crystal  symmetry  theory  result
Bi₃In₃Ca₂  Pmmm  r²SCAN+rVV10  elastic constant (C11) 63.5 GPa; elastic constant (C12) 36.1 GPa; elastic constant (C13) 39.4 GPa; elastic constant (C22) 51.7 GPa; elastic constant (C23) 39.3 GPa; elastic constant (C33) 51.9 GPa
AlIr₄Sc₂Si₃  P-4m2  r2SCAN  nearest neighbours (Ir–Si) 2.30 Å; nearest neighbours (Ir–Al) 2.44 Å; nearest neighbours (Sc–Ir) 3.05 Å
Sc2VGaN  P4/mmm  r2SCAN  electrons per atom (filled shells, Ga 4p) 2.8; band centre from the Fermi level (filled shells, Ga 4p) -2.04 eV; electrons per atom (filled shells, N 2p) 4.2; band centre from the Fermi level (filled shells, N 2p) -4.69 eV
Ga₃Ir₂Sr₃  Cmcm  r2SCAN  calculated band gap 0.0 eV
VCr₂CeO₆  R3  r²SCAN+U shifted to the HSE06 gap  refractive index at long wavelengths 2.21; electronic permittivity 4.87; refractive index at 589 nm 2.36; birefringence at long wavelengths 0.064; birefringence at 589 nm 0.094; onset of direct absorption at 1 per μm 2.31 eV
C11H15FN2O5  C2  r²SCAN+rVV10 shifted to the HSE06 gap  refractive index at 589 nm (at 48° from c) 1.57; refractive index at 589 nm (along b) 1.63; refractive index at 589 nm (at 11° from a) 1.74
Zn₄AuCu₃  P4/mmm  r2SCAN  energy of formation -0.1 eV/atom
orthorhombic TaNaO₃  Pnma  r2SCAN  elastic constant (C11) 269 GPa; elastic constant (C12) 75.3 GPa; elastic constant (C13) 86.1 GPa; elastic constant (C22) 309 GPa; elastic constant (C23) 32.6 GPa; elastic constant (C33) 250 GPa
Sn₆Au₄Ba  P-6m2  r2SCAN  interband ε2 (3 eV) 12; interband ε2 (5 eV) 3.9
BiBa₂Te₄  C2/m  r²SCAN+rVV10  states at Fermi level with spin-orbit coupling 0.36 per eV per atom
Ga₂Rh₄MgY  P4/mmm  r2SCAN  reflectance (450 nm) 45 %; reflectance (550 nm) 52 %; reflectance (633 nm) 54 %; reflectance (650 nm) 52 %
PuCe₂O₄Te  P4/mmm  r²SCAN+U  volume 18 Å³/atom
Sc₈PSe₄S₃  R-3m  r2SCAN  mean Bader basin volume (Sc) 11.1 Å³; mean Bader basin volume (P) 26.9 Å³; mean Bader basin volume (Se) 29.0 Å³; mean Bader basin volume (S) 25.1 Å³
Ga₂Cu₂ScLa  P-3m1  r2SCAN  volume 19 Å³/atom
C₇H₅CuN₆S  P2₁/c  r²SCAN+rVV10  electrons per atom (filled shells, H 1s) 0.6; band centre from the valence band top (filled shells, H 1s) -8.02 eV; electrons per atom (filled shells, S 3p) 4.3; band centre from the valence band top (filled shells, S 3p) -3.53 eV
Sn₂CuBaS₄  Cmcm  r2SCAN  nearest neighbours (Cu–S) 2.32 Å; nearest neighbours (Sn–S) 2.72 Å; nearest neighbours (Ba–S) 3.19 Å